First-principles data

| formula | space group | theory | result |
|---|---|---|---|
| BaCu₂CrS₄ (barium copper chromium sulfide) | I222 | r2SCAN+SOC | anisotropy constant K 0.037 MJ/m³; E_MAE 0.042 meV per magnetic atom |
| Y-Ag-Au-Al compound YAg₂Au₄Al | R-3m | r²SCAN | E_f -0.41 eV per atom |